DFT results

Compound & Symmetry & System & Theory & Substitution energy E_sub [eV] \\
\hline
Ru2Ge3 & P-4c2 & Fe substituting for Ge (5-fold site), 1 in 24 & PET-OMat-S (machine-learned potential) & 1.92 \\